Computed values

According to hybrid DFT (HSE06), carbon at an interstitial site in alpha-aluminum(III) oxide (charge +1, spin 1/2, about C1 symmetry, nucleus: Al with 6 O at 1.82 to 2.11 Å, 2.77 Å from the atom with the most spin) (remark: this charge is never the stable one) has a quadrupole coupling constant CQ(²⁷Al) of 5.24 MHz, a η of 0.74, a local spin population from Voronoi analysis of 0.007 electrons, an atomic s spin population ρs (PAW sphere) of 0.003 electrons, a p-projected spin magnetization within the atom's PAW sphere of 0.002 electrons and a d-projected spin magnetization within the atom's PAW sphere of 0.001 electrons.
According to PBEsol on HSE06 geometries, a carbon atom occupying a nitrogen lattice site in wurtzite aluminium nitride (charge +2, spin 1/2, about Cs symmetry, nucleus: Al with 3 N at 1.81 Å and 1 C at 2.00 Å, 2.0 Å from the atom with the most spin) (remark: this charge is never the stable one; the ground state is unsure) has a quadrupole coupling constant CQ(²⁷Al) of 17.3 MHz and a local spin population from Voronoi analysis of 0.000 electrons.